DFT results

With DFT-HSE06, we obtain for Th2NAsO (space group P2/m) an orientationally averaged effective hole mass (harmonic average) of 0.611 m_0. With DFT-r2SCAN, we obtain for a Li-for-Pt substitution (Li(Pt)) in Pt₂B (platinum boride) (space group P6₃/mmc, #194) (25% Li) a cell length a of 3.060 Å, a c-axis lattice parameter of 9.615 Å and an avg. dopant–NN distance (3 neighbors) of 2.425 Å. Calculations on an Au-for-W substitution (Au(W)) in WAlO₄ (tungsten aluminum oxide) (space group C2/m, #12) (1 in 6) with DFT-PBEsol yield a total magnetization of the cell of 1 Bohr magnetons and a max. atomic spin moment ms of 0.439 Bohr magnetons. Calculations on SrPdAg intermetallic (space group Imma, #74) with LAK yield a DOS near EF (about ±0.4 eV) of 0.332 states/eV per atom. With DFT-r2SCAN, we obtain for YAu₆Al intermetallic (space group C2/m, #12) a DOS near EF (about ±0.4 eV) of 0.294 states/eV per atom. Calculations on MnBr₂ (manganese bromide) (space group P6₃mc, #186) with PBEsol+SOC yield a max. atomic spin moment ms of 4.412 Bohr magnetons and a maximum magnitude of the site-projected orbital moment of 0.010 Bohr magnetons. In experiments on MnBr2 (trigonal, P-3m1), the ordered moment is 5 μB (for Mn, 1.35 K). With DFT-r2SCAN, we obtain for MgCdZn₄P₄ (magnesium cadmium zinc phosphide) (space group C2/m, #12) a formation enthalpy of -0.3 eV/atom. With AM05, we obtain for a Se-for-P substitution (Se(P)) (next to 3 Al and 1 In) in InAl₃PAs₃ (space group P3m1, #156) (1 in 6) (remark: doubtful: it includes the strain energy of another functional's geometry) a substitutional energy of 0.5 eV.